{"formula": "Mn-Al compound Mn4Al", "sg": "P4_12_12", "case": "transition: Néel", "xc": "r2SCAN disordered spins", "mean-field Néel temperature from disordered spins [K]": 948}
{"formula": "Ca3F4Mn2P2", "sg": "I4/mmm", "case": "transition: Néel", "xc": "r2SCAN disordered spins", "mean-field Néel temperature from disordered spins [K]": 1698}
{"formula": "LaAc3Fe4O12", "sg": "Pm", "case": "transition: Néel", "xc": "r2SCAN disordered spins", "mean-field Néel temperature from disordered spins [K]": 1139}
{"formula": "cesium manganese nitride (CsMn2N2)", "sg": "I4/mmm", "case": "transition: Néel", "xc": "r2SCAN disordered spins, mean field", "mean-field Néel temperature from disordered spins [K]": 1357}
{"formula": "Cr2F5KO", "sg": "P4/mmm", "case": "transition: Néel", "xc": "r2SCAN disordered spins, mean field", "mean-field Néel temperature from disordered spins [K]": 564}
{"formula": "copper chromium fluoride (CuCrF6)", "sg": "P2/c", "case": "transition: Néel", "xc": "r2SCAN disordered spins, mean field", "mean-field Néel temperature from disordered spins [K]": 600}
{"formula": "Mn-Au compound Mn2Au", "sg": "I4/mmm", "case": "transition: Néel", "xc": "PBE disordered spins, mean field", "mean-field Néel temperature from disordered spins [K]": 2352}